Computed values

With HSE, we obtain for Hf on In's site with added H near the interface of amorphous HfO2 on amorphous In2O3 (3.0 Å into the amorphous In2O3 from interface 1) (remark: one site in one model; shallow levels aren't counted; includes a wider rearrangement of the stack) a stable charge with the Fermi level at the VBM of amorphous In2O3 of 4 e and a stable charge with the Fermi level at the CBM of amorphous In2O3 of 2 e.